{"compound": "orthorhombic MgCrO4", "space_group": "Cmcm", "system": "(112) surface plane, terminated by O over O", "method": "r²SCAN", "displacement of surface oxygen atoms away from the middle of the slab [Å]": 0.21}
{"compound": "Sr3As4", "space_group": "Fdd2", "system": "neutral As vacancy, site 16b at 0.09 0.5 0.0, As-rich", "method": "r²SCAN+rVV10", "ΔEf [eV]": 1.62}
{"compound": "BaRh2GeP", "space_group": "I4mm", "system": "(103) surface, ending in Rh over P and, on the other side, ending in Rh over Ge", "method": "r²SCAN", "averaged surface energy E_surf [J/m2]": 0.99, "mean direction-averaged surface stress (tensile positive) [N/m]": -0.1}
{"compound": "InRhO3 perovskite", "system": "(001) surface plane, terminated by 2 O over O, from the bulk band edges", "method": "HSE06", "ionisation energy [eV]": 5.64}
{"compound": "orthorhombic CaZn", "space_group": "Cmcm", "system": "(001) surface plane, terminated by CaZn over CaZn", "method": "r²SCAN", "surface formation energy [J/m2]": 0.77}
{"compound": "Ti3Si0.5As0.5", "space_group": "P42/n", "system": "configurationally random alloy", "method": "r²SCAN", "E_form [eV atom⁻¹]": -0.64}
{"compound": "tetragonal ZnGa2SiAs4", "space_group": "I-42m", "system": "substitutional C impurity at the As site (CAs), at the defect's most favorable μ limit", "method": "r²SCAN with HSE06 band edges", "E_form at the VBM (q = 0) [eV]": 2.75, "E_form at the VBM (q = -1) [eV]": 2.77}
{"compound": "trigonal CuScS2", "space_group": "P3m1", "system": "S vacancy defect (VS), position 1c, fractional coordinates 2/3, 1/3, 0.14, growth conditions minimizing the defect's E_f", "method": "r²SCAN with HSE06 band edges", "remark": "further charges may be stable", "defect formation energy at mid-gap [eV]": 2.32}
{"compound": "hexagonal CaCuAs", "space_group": "P63/mmc", "system": "Ca vacancy defect (VCa)", "method": "r²SCAN with HSE06 band edges", "(0/-) defect level above the top of the valence band [eV]": 0.01, "(0/-) defect level below the bottom of the conduction band [eV]": 0.51, "(-/2-) defect level above the top of the valence band [eV]": 0.03, "(-/2-) defect level below the bottom of the conduction band [eV]": 0.49}
{"compound": "zincblende ZnS", "system": "Zn-vacancy-assisted migration of Zn-site Mg, q=-2", "method": "HSE06", "migration barrier for 3D percolation [eV]": 1.29, "energy of the highest saddle point for an impurity jump [eV]": 0.69}
{"compound": "diamond-cubic Ge", "system": "Sb-In pair (SbGe–InGe)", "method": "HSE06", "remark": "shallow levels aren't counted", "only stable charge state [e]": 0}
{"compound": "hafnon (HfSiO4)", "system": "vacancy-Si pair (VHf–SiHf)", "method": "HSE06", "remark": "Si_Hf–v_Hf(-4) may not be converged", "metastable (3-/4-) defect level above the top of the valence band [eV]": 1.86, "metastable (3-/4-) defect level below the bottom of the conduction band [eV]": 5.38}
{"compound": "rhombohedral NiGeO3", "space_group": "R-3", "system": "(01-12) surface plane, terminated by O over O and NiGe, from the bulk band edges", "method": "HSE06", "E_vac − E_CBM [eV]": 3.00}
{"compound": "sapphire (Al2O3)", "system": "substitutional Mg impurity at the Al site (MgAl)", "method": "r²SCAN with HSE06 band edges", "remark": "further charges may be stable", "photoluminescence linewidth at 300 K for recombination of a conduction-band electron with the defect in charge state 0 [eV]": 0.81}
{"compound": "Ba2RuF8", "space_group": "C2/m", "system": "(110) surface, ending in F over Ba", "method": "r²SCAN", "direction-averaged surface stress (tensile positive) [N/m]": 1.1}
{"compound": "triclinic CaMgP2O7", "space_group": "P-1", "system": "substitutional vanadium impurity at the Mg site", "method": "r²SCAN with HSE06 band edges", "remark": "further charges may be stable", "(2+/+) defect level above the top of the valence band [eV]": 1.48, "(2+/+) defect level below the bottom of the conduction band [eV]": 5.73, "(+/0) defect level above the top of the valence band [eV]": 3.37, "(+/0) defect level below the bottom of the conduction band [eV]": 3.84, "(0/3-) defect level above the top of the valence band [eV]": 6.26, "(0/3-) defect level below the bottom of the conduction band [eV]": 0.96}